Computed values

We ran r2SCAN+rVV10 on trigonal Ge2Sb2Te5 and found that its volume is 30.3 Å³ per atom.

We ran HSE on Be3Zn3S4Te2 (space group #156) (+1.5% (0001) biaxial strain) and found that its volume is 20.2 Å³ per atom.

We ran DFT-LDA on Mg5RhZn (space group #123) and found that its volume is 18.6 Å³ per atom.

We ran GGA-PBEsol on AlSiSb (space group #156) (-3% (11-20) biaxial strain) and found that its volume is 25.2 Å³ per atom.

We ran r2SCAN+D3(BJ) on PF3 (space group #40) (-1.5% (100) biaxial strain) and found that its volume is 15.9 Å³ per atom.

We ran PET-OMAD-S (machine-learned potential) on CaCu4In (space group F-43m) (at 2 GPa) and found that its volume is 14.8 Å³ per atom.

We ran MEAM (force field) on Ti3Co5 (space group #65) (-0.5% strain applied along the [001] axis) and found that its volume is 12.2 Å³ per atom.

When Au5SnAs2 (space group #71) is calculated with MACE-MPA-0 (machine-learned potential) (remark: doubtful: it relaxed to a cell whose proportions differ from the given one's by over 8%), the volume is 20.6 Å³ per atom.